First-principles data

| compound | symmetry | case | method | remark | substitution energy E_sub [eV] |
|---|---|---|---|---|---|
| 1T-SiTe2 | - | Pd atom occupying a Si lattice site, site fraction 1/9 | OFR2 | doubtful: it includes the strain energy of another functional's geometry | -1.4 |
| Bi4As2S3 | P-3m1 | Se atom occupying an As lattice site, site fraction 1/8 | HSE06+D3(BJ) | - | -0.4 |
| Ta3AlC2 MAX phase | - | vanadium atom occupying a Ta lattice site (3-fold site), site fraction 1/24 | r2SCAN+SOC | doubtful: it includes the strain energy of another functional's geometry | 0.3 |
| MnGa2S3Te | P1 | Zn atom occupying a Ga lattice site (site 1 of 2), site fraction 1/10 | r2SCAN meta-GGA | - | 0.8 |
| K2TlAsCl6 | R3 | Sr substituting for K (site 1 of 2), 1 in 6 | WC | doubtful: it includes the strain energy of another functional's geometry | -0.5 |
| C40 NbGe2 | - | W atom occupying a Nb lattice site, site fraction 1/9 | DFT-LDA | doubtful: it includes the strain energy of another functional's geometry | 1.4 |
| NbRhNi4 | F-43m | Co atom occupying a Rh lattice site, site fraction 1/4 | r2SCAN meta-GGA | doubtful: two programs disagree under PBEsol | 0.3 |
| pyrite-type IrO2 | - | Ti atom occupying an Ir lattice site, site fraction 1/16 | r2SCAN meta-GGA | - | -6.7 |
| MAX-phase Nb2GaC | - | Zr atom occupying a Nb lattice site, site fraction 1/16 | HSE06 hybrid DFT | - | -0.4 |
| BiGaO2S | P4mm | P atom occupying a S lattice site, site fraction 1/6 | GGA-PBEsol | - | 2.5 |
| SnGeSi10 | P3m1 | As substituting for Si (site 9 of 10), 1 in 40 | r2SCAN meta-GGA | - | 0.5 |
| xifengite (Fe5Si3) | - | Ni atom occupying a Si lattice site, site fraction 1/12 | HSE06 hybrid DFT | - | 0.1 |
| Hf3Si | Pm-3n | Zr substituting for Hf, 1 in 24 | rev-vdW-DF2 | doubtful: it includes the strain energy of another functional's geometry | -0.2 |
| Ba2IrAgN | P4/mmm | C atom occupying a N lattice site, site fraction 1/6 | r2SCAN meta-GGA | - | 1.4 |
| wurtzite-derived Mg2PN3 | - | Pb atom occupying a P lattice site, site fraction 1/8 | HSE06 hybrid DFT | doubtful: it includes the strain energy of another functional's geometry | 9.2 |
| Rb2PtTe2 | C2/m | Li atom occupying a Pt lattice site, site fraction 1/7 | r2SCAN+rVV10 | doubtful: it includes the strain energy of another functional's geometry | 0.0 |